Calculated properties

## orthorhombic Ti3GeO8 [#21]
r²SCAN results
remark: no self-trapped carrier was found
electron self-trapping energy: 0.00 eV

## trigonal LaAgCdAs2 [#156]
r²SCAN results
net moment: 0.00 μB per atom

## TiTa2C2 [C2/c]
GGA-PBEsol results
bulk modulus: 234 GPa

## trigonal Ti6O [#162]
r²SCAN results
net moment: 0.00 μB per atom